Calculated properties

rVV10 predicts that a Br<sub>S</sub> center (site 1 of 8) in trigonal Hf<sub>2</sub>ZrNbS<sub>8</sub> (hafnium zirconium niobium sulfide) (P3m1, #156) (1 out of 32) has a density of electronic states g(E) within roughly 0.4 eV on either side of the Fermi level of 0.322 states/eV per atom. DFT-HSE06 gives tetragonal V<sub>5</sub>Pt<sub>4</sub>Pd intermetallic (P4/mmm, #123) a density of electronic states g(E) within roughly 0.4 eV on either side of the Fermi level of 0.437 states/eV per atom. DFT-PBEsol predicts that a Hf<sub>Ba</sub> center (5-fold site) in triclinic Ba<sub>4</sub>Au<sub>3</sub> intermetallic (P-1, #2) (1 out of 20) has a density of electronic states g(E) within roughly 0.4 eV on either side of the Fermi level of 0.754 states/eV per atom. DFT-r2SCAN predicts that a neutral Cu<sub>Al</sub> center (site 1 of 2) in tetragonal CoCu<sub>4</sub>Al<sub>2</sub> intermetallic (I4mm, #107) (35 atoms/cell) has a density of electronic states g(E) within roughly 0.4 eV on either side of the Fermi level of 0.399 states/eV per atom, a near-E<sub>F</sub> spin polarization of -28.03 %, a net spin magnetization integrated over the cell of 9.618 μ_B and a largest local spin magnetic moment μ<sub>spin</sub> of 1.992 μ_B.